Simulation summary

[PBEsol] trigonal barium disilicide, ε_biax = -0.75% in the (101̄0) plane: N(E) within ~0.2 eV of EF = 0.382 states/eV per atom, average Fermi velocity = 5.859 10⁵ m/s, elastic strain energy = 0.875 meV atom⁻¹, mean in-plane normal stress in the tension-positive convention = -0.849 GPa
[vdW-DF2] SrZn2O3 in Immm: mh* (harmonic average over directions) = 1.152 m0
[LDA] Li₆PO₅I in F4̄3m, No. 216: formation energy per atom = -2.33 eV atom⁻¹
[HSE06] Pt₅AlGa in P4/mmm, No. 123: bulk elastic modulus = 207 GPa
[HSE12s+SOC] B19 TiPt in Pmma, No. 51, +4.5% [001] uniaxial strain: calculated bandgap = 0.00 eV
[r²SCAN+D3(BJ)] InGaS₃ in Cmc2₁, No. 36: Γ-point frequency of the computational cell's topmost phonon branch = 393.7 cm⁻¹
[r²SCAN] rock-salt ScS in Fm-3m: length of lattice vector a = 5.209 Å, ρ_calc = 3.619 g/cm³, average nearest-neighbor distance = 2.605 Å, average distance between Sc and its 6 nearest neighbours = 2.605 Å [lab value: a = 5.199 Å (NaCl type, 298 K), density 3.66 g/cm³ (x-ray)]
[r²SCAN0] ordered Cd₀.₄Zn₀.₆Te in I4̄m2, No. 119: calculated lowest direct band-gap energy E_dir = 2.746 eV [lab value: Cd0.4Zn0.6Te (alloy, zincblende, F-43m): optical gap 1.7 eV (film, direct, thermally evaporated, annealed at 400 C in Ar, UV-VIS-NIR spectroscopy)]
[mBEEF] SrPdF₆ in R3̄m, No. 166: formation energy per atom = -2.62 eV atom⁻¹
[vdW-DF] InGaAl₂N₄ in P4̄2m, No. 111, ε_biax = +1% in the (001) plane: atomic volume = 12.7 Å³ per atom
[r²SCAN+rVV10] IrCoCuAl in F4̄3m, No. 216: N(E) within ~0.2 eV of EF = 0.576 states/eV per atom, average Fermi velocity = 4.521 10⁵ m/s, electron spin polarization in an energy window around EF = -53.45 %, largest on-site spin moment = 1.551 μ_B
[M05-2X] GaAlPSb in I2₁2₁2₁, No. 24: calculated lowest direct band-gap energy E_dir = 2.935 eV